Al2BaO4 (C2), uniaxial strain ∥ [001]: -1.2%
functional: GGA-PBEsol
remark: doubtful
shortest distance from Ba to its first shell of neighbours: 2.679 Å
longest distance from Ba to its first shell of neighbours: 3.540 Å

TiAg2BaF8 (P2/m)
functional: r2SCAN meta-GGA
shortest distance from Ba to its first shell of neighbours: 2.611 Å
longest distance from Ba to its first shell of neighbours: 2.741 Å

Ba3MoO6 (C2/m)
functional: r2SCAN meta-GGA
shortest distance from Ba to its first shell of neighbours: 2.582 Å
longest distance from Ba to its first shell of neighbours: 2.752 Å

HgBa2O2Br2 (C2/m)
functional: r2SCAN meta-GGA
shortest distance from Ba to its first shell of neighbours: 2.588 Å
longest distance from Ba to its first shell of neighbours: 2.634 Å

Ba2BiSbO6 (R-3), +2% biaxial strain in the (0001) plane
functional: r2SCAN meta-GGA
remark: doubtful: two programs disagree under PBEsol
shortest distance from Ba to its first shell of neighbours: 2.807 Å
longest distance from Ba to its first shell of neighbours: 2.807 Å

palmierite-type Nb2Ba3O8, biaxial ε∥ = -2%, (10-10) plane
functional: r2SCAN meta-GGA
remark: doubtful: two programs disagree under PBEsol
shortest distance from Ba to its first shell of neighbours: 2.520 Å